Computed values

TASK predicts that interstitial hydrogen near the interfaces of SiO2 with the two polar faces of 4H-SiC (model 3) (1.7 Å into the 4H-SiC from interface 1, the Si face, (0001), of 4H-SiC against SiO2, bonded to 1 C at charge +1, bonded to 3 Si at charge -1) (remark: one site in one model; a metastable level in HSE06; the same calculation in HSE06 missed its lab check) has a +1/0 trap level above the valence band edge of 4H-SiC of 2.21 eV and a 0/-1 trap level above the valence band edge of 4H-SiC of 1.19 eV.